Within PBEsol on r2SCAN geometries, Ni2Si (Pnma) is found to have a formation energy per atom of -0.62 eV atom⁻¹. When it is measured, the formation enthalpy is -132 kJ/mol (anti-PbCl2 type, low-temperature form, 298 K).